## Cu substituting for Ru at the Σ7 (321)[-111] symmetric tilt grain boundary in CsCl-type RuAl, substitutional at the most open Ru site, one solute per 1.00 nm²
r2SCAN results
remark: not checked against measurements
segregation energy from a substitutional site in bulk RuAl (negative if bound): 0.30 eV